## Bi2GeSe5 (space group Pnma, #62)
r²SCAN+rVV10 results
volume: 26.9 Å³/atom

## Be3HgO4 (space group Pna2_1, #33)
r²SCAN+rVV10 results
volume: 10.7 Å³/atom

## FeTiAs (space group Pnma, #62)
r²SCAN results
volume: 14.1 Å³/atom

## BaGe2NbN5 (space group R3m, #160)
r²SCAN+rVV10 results
volume: 13.4 Å³/atom

## Fe5AsN4 (space group P-3m1, #164)
r²SCAN+rVV10 results
volume: 11.8 Å³/atom

## Ir2CuO5 (space group P2_1, #4)
r²SCAN results
volume: 10.6 Å³/atom

## InAg2SbO6 (space group Pc, #7)
r²SCAN+rVV10 results
volume: 12.8 Å³/atom

## Pd6B (space group C2/c, #15)
r²SCAN results
volume: 14.0 Å³/atom

## ZrAl2S5 (space group C2/m, #12)
r²SCAN+rVV10 results
volume: 20.2 Å³/atom

## FeMg2LiTe4 (space group I-42m, #121)
r²SCAN results
volume: 31.9 Å³/atom

## CaGa5Si3 (space group C2/m), no spin
r²SCAN results
volume: 20.2 Å³/atom

## HfCoYN3 (space group Cm, #8)
r²SCAN results
volume: 13.8 Å³/atom